Simulation summary

According to TASK, an O vacancy near the interface of amorphous Al2O3 on amorphous InGa3Zn2O8 (1.9 Å into the amorphous Al2O3 from interface 1, at a site bonded to 2 Al + 1 Ga) (remark: one site in one model; a nearby site is lower; a lower state of another sort isn't counted; a lower structure may be missing; the same calculation in HSE06 missed its lab check) has a +2/0 trap level above the valence band edge of amorphous InGa3Zn2O8 of 2.53 eV.

At the HISS level, an O vacancy with added N near the interface of amorphous HfO2 on amorphous InGa3Zn2O8 (0.1 Å into the amorphous HfO2 from interface 2) (remark: one site in one model; the glass itself may hold the carrier; includes a wider rearrangement of the stack; the same calculation in HSE06 missed its lab check) shows a +1/-1 trap level above the valence band edge of amorphous InGa3Zn2O8 of 2.98 eV.